Computed values

DFT-r2SCAN predicts that La4Ru (I41/amd) has a crystal density of 6.30 g/cm³, an E_compound − E_competing phases of -44 meV per atom, a cohesive energy per atom of 4.65 eV per atom and a D(E_F) of 1.03 per eV per atom.
DFT-r2SCAN gives the Mn-Rh-Be compound MnRhBe2 (Fm-3m, no. 225) a crystal density of 6.92 g/cm³, an E_compound − E_competing phases of 4 meV per atom, a cohesive energy per atom of 4.56 eV per atom and a D(E_F) of 0.25 per eV per atom.
r2SCAN+rVV10 predicts that CaLaCr2O6 (calcium lanthanum chromium oxide) (Pmn2_1, no. 31) has a crystal density of 5.72 g/cm³, an E_compound − E_competing phases of 3 meV per atom and a cohesive energy per atom of 6.11 eV per atom.
DFT-PBEsol predicts that V3Cr2Ga (P-3m1) has a crystal density of 7.26 g/cm³, an E_compound − E_competing phases of 12 meV per atom and a D(E_F) of 0.36 per eV per atom.
r2SCAN+rVV10 predicts that Zn5Se4S (R3m, no. 160) has a crystal density of 5.14 g/cm³, an E_compound − E_competing phases of 8 meV per atom and a cohesive energy per atom of 3.08 eV per atom.
r2SCAN+rVV10 predicts that 2H-WTe2 (P63/mmc) has a crystal density of 9.46 g/cm³, an E_compound − E_competing phases of 30 meV per atom and a cohesive energy per atom of 4.55 eV per atom. Measurements on WTe2 (orthorhombic, Pmn21) find a density of 9.43 g/cm³ (298 K).
DFT-r2SCAN predicts that Na2CuO2 (sodium copper oxide) (Cmc2_1, no. 36) has a crystal density of 3.90 g/cm³, an E_compound − E_competing phases of 8 meV per atom and a cohesive energy per atom of 3.58 eV per atom.
DFT-r2SCAN predicts that Cr4AlGeC2 (P-6m2, no. 187) has a crystal density of 6.06 g/cm³, an E_compound − E_competing phases of 12 meV per atom and a D(E_F) of 0.47 per eV per atom.
DFT-r2SCAN gives BaSrInSbO6 (F-43m, no. 216) a crystal density of 6.67 g/cm³, an E_compound − E_competing phases of 24 meV per atom and a cohesive energy per atom of 4.97 eV per atom.
DFT-r2SCAN gives the Mn-Co-In compound Mn2CoIn (Imm2, no. 44) a crystal density of 7.78 g/cm³, an E_compound − E_competing phases of 124 meV per atom, a cohesive energy per atom of 3.44 eV per atom and a D(E_F) of 0.35 per eV per atom.
DFT-r2SCAN gives clinopyroxene MgGeO3 (C2/c) a crystal density of 4.43 g/cm³ and a cohesive energy per atom of 5.17 eV per atom. Experiment gives MgGeO3 (ilmenite, R-3) a density of 4.97 g/cm³.
DFT-r2SCAN gives monoclinic Sr2ScSbO6 a crystal density of 5.58 g/cm³, an E_compound − E_competing phases of -94 meV per atom and a cohesive energy per atom of 5.69 eV per atom. As measured, Sr2ScSbO6 (tetragonal) has a density of 5.49 g/cm³.